Computed values

Within HSE, Sc5HfMn4 (space group P4/mmm) is found to have a net magnetic moment μ of 1.53 Bohr magnetons per atom.
Within WC, Ba4BiI5 (space group Immm) (+3.38% shear strain between [010] and [001]) is found to have a calculated direct band gap of 1.627 eV.
Within optB88-vdW, Mg2IrZnO6 (space group R3) (+4.5% shear strain between [11-20] and [0001]) is found to have a calculated bandgap energy of 0.00 eV.
Ge3Si3C2 (space group Pm) was studied in r²SCAN, where its cell volume per atom equals 16.2 A^3/atom.
Within rev-vdW-DF2, Ba2Li2STeF2 (space group P4mm) is found to have an absorption edge at α = 10 μm⁻¹ of 3.741 eV, a reflectance R at λ = 589 nm of 15.97 %, a n(589 nm) of 2.331, an absorption index k at 589 nm of 0.000, a n(193 nm) of 1.612 and an absorption index k at 193 nm of 1.541.
Within GGA-PBEsol, FeNi4Cu3 (space group P4/mmm) is found to have an E_f of 0.02 eV/atom.
YLuIn2Al4 (space group P4/mmm) was studied in HSE, where its DOS within ~0.2 eV of E_F equals 0.327 states/eV per atom, its isotropic shear modulus μ (Hill approximation) equals 53.32 GPa, its E_VRH equals 128.2 GPa, its elastic constant C11 equals 141.3 GPa, its elastic constant C12 equals 36.07 GPa and its elastic constant C13 equals 36.63 GPa.
Pb2TiBiSe6 (space group R-3) (-3% biaxial strain in the (0001) plane) was studied in PBEsol+DMFT, where its maximum long-time d-shell magnetic moment in the paramagnetic phase equals 0.000 Bohr magnetons, its maximum short-time (τ = 0) d-shell moment equals 1.478 Bohr magnetons and its effective mass enhancement equals 1.009.
Yb4SiSe3 (space group Fmmm) was studied in r²SCAN (remark: doubtful: the average over energy may be far from the value at the Fermi level itself, and can even change the other way), where its DOS within ~0.4 eV of E_F equals 6.167 states/eV per atom.
Within r2SCAN+D3(BJ), PtSn2V2S10 (space group P-3m1) is found to have an E_f of -0.73 eV/atom.
Ba3SrMg4 (space group P4/mmm) (-1.5% uniaxial strain along [001]) was studied in GGA-PBEsol, where its cell volume per atom equals 38.1 A^3/atom.
Ti3WCu3 (space group R3m) was studied in r²SCAN, where its cell volume per atom equals 14.8 A^3/atom.